Simulation summary

* freestanding (111)-oriented ZrO2 thin film 5 cation layers thick, cut from the ferroelectric orthorhombic Pca2_1 phase, polar axis along c, under +1.5% biaxial strain, clean surfaces: LDA on r2SCAN+rVV10 geometries (remark: not checked against measurements; includes the effect of the field from its faces' net charge) (E_slab − N·E_bulk)/(2A), with E_bulk at the same strain as the slab 1.527 J/m2, energy above the unstrained bulk P21/c phase 526.8 meV per cation